DFT results

Calculations on tetragonal P42/nmc Hf0.5Zr0.5O2 with Y and Ta substituting 6.25% and 6.25% of the cations, respectively (clamped to the polar phase's (001) plane at -2% biaxial strain, in its own lowest orientation, one quasi-random Hf14Zr14Y2Ta2O64 cell) with r2SCAN+rVV10 yield an effective coordination number of Ta of 4.6, a mean bond length of Ta of 1.943 Å, an effective coordination number of O of 3.2 and a mean bond length of O of 2.134 Å.
With r2SCAN+rVV10, we obtain for Y/Ta co-doped orthorhombic Pbcn Hf0.5Zr0.5O2 with 3.12% Y and 3.12% Ta on the cation sites (stress-free, one quasi-random Hf15Zr15YTaO64 cell) an effective coordination number of Ta of 5.7, a mean bond length of Ta of 1.988 Å, an effective coordination number of O of 2.9 and a mean bond length of O of 2.086 Å.
With r2SCAN+rVV10, we obtain for P21/c Hf0.5Zr0.5O2 with 6.25% of the cations replaced by Al and 6.25% by Ta (stress-free, one quasi-random Hf14Zr14Al2Ta2O64 cell) an effective coordination number of Ta of 6.6, a mean bond length of Ta of 2.038 Å, an effective coordination number of O of 3.3 and a mean bond length of O of 2.110 Å.
Calculations on non-polar orthorhombic (Pbcn) HfO2 with Ta on 12.5% of the cation sites and N on 6.25% of the anion sites (stress-free, one quasi-random Hf28Ta4O60N4 cell) with r2SCAN+rVV10 yield an effective coordination number of Ta of 5.4, a mean bond length of Ta of 1.998 Å, an effective coordination number of Hf of 5.8, a mean bond length of Hf of 2.083 Å, an effective coordination number of O of 2.9 and a mean bond length of O of 2.076 Å.
With r2SCAN+rVV10, we obtain for anatase TiO2 with 2 Al for Ti and 2 Ta for Ti in 8 formula units (lowest arrangement found, stress-free, space group C222) (remark: not checked against measurements) an effective coordination number of Ta of 6, a largest displacement of Ta from its ideal site of 0.00 Å, a mean bond length of Al of 1.904 Å, a shortest bond of Al of 1.887 Å, an effective coordination number of Al of 6 and a largest displacement of Al from its ideal site of 0.00 Å.
Calculations on antipolar orthorhombic (Pbca) ZrO2 with Ta on 12.5% of the cation sites and N on 6.25% of the anion sites (stress-free, one quasi-random Zr28Ta4O60N4 cell) with r2SCAN+rVV10 yield an effective coordination number of Ta of 6.8, a mean bond length of Ta of 2.077 Å, an effective coordination number of Zr of 6.8, a mean bond length of Zr of 2.150 Å, an effective coordination number of N of 3.8 and a mean bond length of N of 2.110 Å.
With r2SCAN+rVV10, we obtain for tetragonal P42/nmc Hf0.5Zr0.5O2 with Lu and Ta substituting 12.5% and 12.5% of the cations, respectively (stress-free, one quasi-random Hf12Zr12Lu4Ta4O64 cell) an effective coordination number of Ta of 4.9, a mean bond length of Ta of 1.954 Å, an effective coordination number of O of 3.2 and a mean bond length of O of 2.130 Å.
With r2SCAN+rVV10, we obtain for P21/c Hf0.5Zr0.5O2 with 6.25% of the cations replaced by Y and 6.25% by Ta (stress-free, one quasi-random Hf14Zr14Y2Ta2O64 cell) an effective coordination number of Ta of 6.6, a mean bond length of Ta of 2.046 Å, an effective coordination number of O of 3.4 and a mean bond length of O of 2.133 Å.
Calculations on tetragonal (P42/nmc) Hf0.5Zr0.5O2 with Y on 12.5% of the cation sites and Ta on 12.5% of the cation sites (stress-free, one quasi-random Hf12Zr12Y4Ta4O64 cell) with r2SCAN+rVV10 yield an effective coordination number of Ta of 4.9, a mean bond length of Ta of 1.953 Å, an effective coordination number of O of 3.2 and a mean bond length of O of 2.133 Å.